Calculated properties

Formula  Space group  Case  Functional  Bader atomic charge of beryllium in the transition-state configuration [e]  μ(Be) at the transition state [μB]  Relaxation volume ΔV_rel at the transition state [Å³]  Shortest Be–Al separation in the transition-state geometry [Å]  Shortest Be–Ru separation in the transition-state geometry [Å]
ruthenium aluminide  Pm3̄m  Be diffusion by exchange with a vacancy, substitutional on the Ru site, paired with V_Ru  r²SCAN  0.63  0  0.8  2.57  2.71